Calculated properties

formula, space group, theory, remark, magnetic moment per atom [μB/atom]
BaLa2Ni2O7, I4/mmm, DFT (PBEsol), -, 0.0
Br3NbSe, P2/c, r2SCAN+D4, -, 0.0
SrAg2As2, I4/mmm, r2SCAN+rVV10, -, 0.0
Bi4O5Se, P-1, r2SCAN+rVV10, -, 0.0
orthorhombic CsPbBr3, Pnma, r2SCAN+rVV10, -, 0.0
Al3Hf3Ir2Pd, P-62m, DFT (PBE), -, 0.0
NaTaF6, R-3, r2SCAN meta-GGA, -, 0.0
GdPS, Pnma, r2SCAN meta-GGA, -, 0.0
Br6F6GeS2, Pa-3, r2SCAN+D4, -, 0.0
Dy2In2PdPt3, P-4m2, DFT (PBE), 4f moments left out, 0.0
CeIr3Si2, Imma, DFT (PBE), -, 0.0
Ba2Co2O5, C2, r2SCAN+U, -, 0.0
Br6PbRb2Zn, C2/m, r2SCAN+rVV10, -, 0.0
TiVCl4, P2/c, r2SCAN+U+rVV10, -, 0.0
BNb3Ni3Si2, P-62m, r2SCAN meta-GGA, -, 0.0
AsOsTe, P21/c, r2SCAN meta-GGA, -, 0.0
Li5NS, I41md, r2SCAN+rVV10, -, 0.0
Br3SeW, C2/m, r2SCAN+rVV10, -, 0.0
HfTiSe6, Pm, r2SCAN+rVV10, -, 0.0
AuCs3F6, I4/m, r2SCAN+rVV10, -, 0.0
AgF4Ni, P2/c, r2SCAN+U, the magnetic order is undecided, 0.0
OsSeTe, Pca21, r2SCAN meta-GGA, -, 0.0
Au4LaSb2, R-3m, r2SCAN meta-GGA, -, 0.0
Rb4ZnBi2, C2221, r2SCAN+rVV10, -, 0.0
AuMnSb, F-43m, DFT (PBE), -, 0.0
RbSbCl6, P42/mcm, DFT (PBE), -, 0.0
AgScTe2, R-3m, r2SCAN+rVV10, -, 0.0
Cs5F11I2Zr2, I4/mmm, r2SCAN meta-GGA, -, 0.0
Li5BC2, R-3m, r2SCAN meta-GGA, -, 0.0
F6FeKPd, P4mm, HSE06 hybrid DFT, -, 0.0
AsAuF8, P-1, r2SCAN+D4, -, 0.0
BaPt5, P6/mmm, r2SCAN meta-GGA, -, 0.0